Simulation summary

## a-In–Ga–Zn–O with cation ratio In:Ga:Zn = 1:3:6, Zn atom (neighbours O at 1.86, 1.87 and 1.92 Å; nearest metal Zn at 2.96 Å; 2.77 Å from the defect) at interstitial H (charge +1; as a hydroxyl; nearest metals Zn at 2.4 Å, Ga at 2.5 Å, Zn at 2.6 Å, Zn at 2.8 Å and Zn at 2.9 Å)
r²SCAN results
remark: such values missed their lab check; a learned potential made the glass
⁶⁷Zn NMR quadrupolar coupling parameter C_Q: 53.0 MHz
electric field gradient asymmetry parameter: 0.28

## low-density amorphous InGaZnO4 (5.53 g/cm³), Zn atom (bonded to 4 O at 1.92 to 2.25 Å), defect-free, quenched sample 6
LAK on r2SCAN geometries results
remark: such values missed their lab check; a learned potential made the glass
⁶⁷Zn NMR quadrupolar coupling parameter C_Q: 29.5 MHz

## a-In–Ga–Zn–O with cation ratio In:Ga:Zn = 2:1:3, Zn atom (bonded to 4 O at 1.96 to 2.05 Å) (the higher in coupling of 2 such), defect-free, quenched sample 2
r2SCAN with semicore states results
remark: such values missed their lab check; a learned potential made the glass
⁶⁷Zn NMR quadrupolar coupling parameter C_Q: 13.2 MHz

## a-In–Ga–Zn–O with cation ratio In:Ga:Zn = 5:1:3, Zn atom (bonded to 4 O; 2.71 Å from the defect) at an O vacancy (charge 0; the missing O was bonded to 3 In and 1 Zn; nearest metals In at 1.7 Å, In at 1.8 Å, In at 2.7 Å, Zn at 2.7 Å and In at 3.6 Å)
r²SCAN results
remark: such values missed their lab check; a learned potential made the glass
⁶⁷Zn NMR quadrupolar coupling parameter C_Q: -28.8 MHz
electric field gradient asymmetry parameter: 0.87

## a-In–Ga–Zn–O with cation ratio In:Ga:Zn = 4:2:3, Zn atom (bonded to 4 O at 1.98 to 2.06 Å), defect-free, quenched sample 1
HSE06 on r2SCAN geometries results
remark: such values missed their lab check; a learned potential made the glass
⁶⁷Zn NMR quadrupolar coupling parameter C_Q: -12.6 MHz

## a-In–Ga–Zn–O with cation ratio In:Ga:Zn = 1:1:2, Zn atom (bonded to 5 O; 3.41 Å from the defect) at an O vacancy (charge 0; the missing O was bonded to 2 In and 2 Zn; nearest metals Zn at 1.7 Å, In at 2.2 Å, In at 2.6 Å, Zn at 3.0 Å and Ga at 3.1 Å)
LAK on r2SCAN geometries results
remark: such values missed their lab check; a learned potential made the glass
⁶⁷Zn NMR quadrupolar coupling parameter C_Q: 30.2 MHz

## amorphous In-Ga-Zn oxide (In:Ga:Zn = 2:2:1), Zn atom (bonded to 4 O at 1.89 to 2.06 Å), defect-free, quenched sample 5
LAK on r2SCAN geometries results
remark: such values missed their lab check; a learned potential made the glass; the sign means little, as η is near 1
⁶⁷Zn NMR quadrupolar coupling parameter C_Q: -23.0 MHz

## amorphous indium-zinc oxide (1:1 In:Zn), Zn atom (neighbours O at 1.90, 1.97, 1.99 and 2.20 Å; nearest metal Zn at 2.91 Å; 2.77 Å from the defect) at an O vacancy (charge +2; the missing O was bonded to 2 In and 1 Zn; nearest metals In at 2.0 Å, In at 2.1 Å, Zn at 2.8 Å, Zn at 3.3 Å and Zn at 3.5 Å)
LAK on r2SCAN geometries results
remark: such values missed their lab check; a learned potential made the glass
⁶⁷Zn NMR quadrupolar coupling parameter C_Q: 19.7 MHz
electric field gradient asymmetry parameter: 0.54

## amorphous gallium-zinc oxide (1:2 Ga:Zn), Zn atom (bonded to 4 O; 3.97 Å from the defect) (the higher in coupling of 2 such) at an O vacancy holding one H (charge -1; as H on metal; the missing O was bonded to 2 Ga and 1 Zn; nearest metals Ga at 1.6 Å, Ga at 1.7 Å, Zn at 2.1 Å, Zn at 2.6 Å and Zn at 3.5 Å)
LAK on r2SCAN geometries results
remark: such values missed their lab check; a learned potential made the glass; metals trap two of the electrons, and in HSE06 such forms are almost never as stable as charge +1
⁶⁷Zn NMR quadrupolar coupling parameter C_Q: 30.8 MHz

## amorphous indium-zinc oxide (1:3 In:Zn), Zn atom (bonded to 5 O at 1.92 to 2.33 Å), defect-free, quenched sample 3
r²SCAN results
remark: such values missed their lab check; a learned potential made the glass
⁶⁷Zn NMR quadrupolar coupling parameter C_Q: 19.1 MHz
electric field gradient asymmetry parameter: 0.69

## a-In–Ga–Zn–O with cation ratio In:Ga:Zn = 1:2:1, Zn atom (bonded to 4 O; 3.18 Å from the defect) at interstitial H (charge -1; as a hydroxyl; nearest metals Ga at 2.5 Å, Ga at 2.6 Å, Ga at 2.9 Å, Ga at 3.0 Å and Zn at 3.2 Å)
HSE06 on r2SCAN geometries results
remark: such values missed their lab check; a learned potential made the glass; metals trap two of the electrons, and in HSE06 such forms are almost never as stable as charge +1
⁶⁷Zn NMR quadrupolar coupling parameter C_Q: -14.1 MHz

## a-In–Ga–Zn–O with cation ratio In:Ga:Zn = 3:1:1, Zn atom (bonded to 4 O; 1.96 Å from the defect) at an O vacancy holding one H (charge +1; as H on metal; the missing O was bonded to 1 In and 3 Zn; nearest metals Zn at 2.0 Å, Zn at 2.1 Å, Zn at 2.4 Å, In at 2.5 Å and In at 3.0 Å)
LAK on r2SCAN geometries results
remark: such values missed their lab check; a learned potential made the glass
⁶⁷Zn NMR quadrupolar coupling parameter C_Q: 28.0 MHz

## amorphous indium-zinc oxide (2:1 In:Zn), Zn atom (bonded to 4 O; 3.55 Å from the defect) at interstitial H (charge +1; as a hydroxyl; nearest metals In at 2.6 Å, In at 2.6 Å, Zn at 2.7 Å, Zn at 2.8 Å and Zn at 3.0 Å)
HSE06 on r2SCAN geometries results
remark: such values missed their lab check; a learned potential made the glass; includes a lasting rearrangement of the glass
⁶⁷Zn NMR quadrupolar coupling parameter C_Q: -30.5 MHz

## amorphous Ga-Zn oxide (Ga:Zn = 1:5), Zn atom (bonded to 4 O; 3.53 Å from the defect) at interstitial H (charge -1; as H on metal; nearest metals Zn at 1.6 Å, Zn at 2.7 Å, Zn at 2.8 Å, Zn at 3.0 Å and Zn at 3.2 Å)
r²SCAN results
remark: such values missed their lab check; a learned potential made the glass; usually not the lowest form at this charge; includes a lasting rearrangement of the glass
⁶⁷Zn NMR quadrupolar coupling parameter C_Q: 17.2 MHz
electric field gradient asymmetry parameter: 0.66

## amorphous gallium-zinc oxide (2:1 Ga:Zn), Zn atom (bonded to 4 O; 3.45 Å from the defect) at an O vacancy holding one H (charge -1; as H on metal; the missing O was bonded to 3 Ga; nearest metals Ga at 1.4 Å, Ga at 1.6 Å, Ga at 2.2 Å, Ga at 3.4 Å and Zn at 3.4 Å)
HSE06 on r2SCAN geometries results
remark: such values missed their lab check; a learned potential made the glass; metals trap two of the electrons, and in HSE06 such forms are almost never as stable as charge +1
⁶⁷Zn NMR quadrupolar coupling parameter C_Q: -19.5 MHz

## a-In–Ga–Zn–O with cation ratio In:Ga:Zn = 1:1:4, Zn atom (bonded to 4 O at 1.94 to 2.11 Å), defect-free, quenched sample 2
r2SCAN with semicore states results
remark: such values missed their lab check; a learned potential made the glass
⁶⁷Zn NMR quadrupolar coupling parameter C_Q: -22.7 MHz

## a-In–Ga–Zn–O with cation ratio In:Ga:Zn = 5:1:6, Zn atom (bonded to 4 O at 1.93 to 2.02 Å), defect-free, quenched sample 2
r2SCAN with semicore states results
remark: such values missed their lab check; a learned potential made the glass
⁶⁷Zn NMR quadrupolar coupling parameter C_Q: 19.0 MHz

## a-In–Ga–Zn–O with cation ratio In:Ga:Zn = 2:1:1, Zn atom (bonded to 4 O; 3.54 Å from the defect) at interstitial H (charge -1; as a hydroxyl; nearest metals Ga at 2.3 Å, Zn at 2.5 Å, In at 2.7 Å, In at 2.8 Å and Zn at 2.8 Å)
r²SCAN results
remark: such values missed their lab check; a learned potential made the glass; it may ionize in a larger cell; metals trap two of the electrons, and in HSE06 such forms are almost never as stable as charge +1; includes a lasting rearrangement of the glass; the sign means little, as η is near 1
⁶⁷Zn NMR quadrupolar coupling parameter C_Q: 16.1 MHz
electric field gradient asymmetry parameter: 0.97

## a-In–Ga–Zn–O with cation ratio In:Ga:Zn = 1:3:2, Zn atom (bonded to 4 O; 3.61 Å from the defect) at interstitial H (charge -1; as H on metal; nearest metals Ga at 1.5 Å, Zn at 2.5 Å, In at 2.5 Å, Ga at 3.0 Å and Zn at 3.4 Å)
r²SCAN results
remark: such values missed their lab check; a learned potential made the glass; usually not the lowest form at this charge; the sign means little, as η is near 1
⁶⁷Zn NMR quadrupolar coupling parameter C_Q: 17.8 MHz
electric field gradient asymmetry parameter: 0.90